Simulation summary

According to SevenNet-0 (machine-learned potential), rhombohedral Li₃TaSSe₃ (space group R3m) has a single-crystal elastic constant C44 of 10.54 GPa, a ν (Hill average) of 0.253, an aggregate compressional wave velocity VP of 2.644 km s⁻¹, an aggregate shear-wave velocity VS of 1.521 km s⁻¹ and a Debye temperature derived from elastic moduli of 162.5 K. At the PBEsol+DMFT level, NbSiSe (space group P4/nmm) shows a largest paramagnetic-state d-shell local moment at long times of 0.094 μB, a maximum equal-time d-shell moment of 1.704 μB and an effective mass enhancement of 1.093.